Calculated properties

Compound  Symmetry  Case  Theory  Theoretical band gap Eg [eV]  observed
hexagonal mercury sulfide  P6_3mc, no. 186  -  HSEsol  0.34  HgS (hexagonal, P3121): band gap = 2.0 eV (300 K)
8H-SiC  P63mc  +3% biaxial strain in the (0001) plane  HSE06@PBE  2.53  unstrained SiC (8H, P63mc): band gap = 2.86 eV (indirect, exciton gap)
Mo2Ru3  P-3m1  at 2.5 GPa  PBE  0.00  -
Li2PtCd  F-43m  on the lattice of Li2PtGa  r2SCAN  0.00  -
trigonal Ru3CoAl6  P3m1, no. 156  +1% strain along the [1-100] axis, no transverse cell relaxation  PBEsol  0.00  -
hexagonal TaW2N3  P-6m2, no. 187  uniaxial strain ε = -1% along [0001]  r2SCAN  0.00  -
rhombohedral NaNbN2  R-3m, no. 166  -  HSE06@PBE  2.10  -
pyrite-type MgTe2  Pa-3  -  TASK  1.70  -
Al4PAs3  Pmm2  -  PBE  1.35  -
orthorhombic MgZn2Se3  Imm2, no. 44  uniaxial strain ε = +1.5% along [001]  HSE06@PBE  2.63  -
wurtzite GaN  P63mc  -0.75% biaxial strain in the (0001) plane  GW (G0W0@PBE)  2.88  unstrained GaN (P63mc): band gap = 3.44 eV (direct)
monoclinic GaAl4P5  Cm, no. 8  +1% biaxial strain parallel to (001)  PBE0@PBE  2.79  -
monoclinic NiAg3In8  C2, no. 5  uniaxial strain ε = -0.5% along [001]  PBEsol  0.00  -
cubic Al4SbP3  P-43m, no. 215  -  AM05  0.49  -
orthorhombic Al3As2Sb  Imm2, no. 44  -  r2SCAN  1.38  -
monoclinic CrNiB8  C2/m, no. 12  -  PBEsol  0.00  -